## TiGeO4 (space group P63mc)
MACE-MPA-0 (machine-learned potential) results
remark: doubtful: the cell and its end members may not have kept one structure
TiO2–GeO2 mixing energy (P63/mmc endmembers as reference): -42.38 meV atom⁻¹

## Ti3GeO8 (space group P3m1)
rigid-ion Morse (force field) results
remark: doubtful: the cell and its end members may not have kept one structure
TiO2–GeO2 mixing energy (P63/mmc endmembers as reference): 2.399 meV atom⁻¹

## TiGe3O8 (space group P3m1)
rigid-ion Morse (force field) results
remark: doubtful: the cell and its end members may not have kept one structure
TiO2–GeO2 mixing energy (P63/mmc endmembers as reference): 2.673 meV atom⁻¹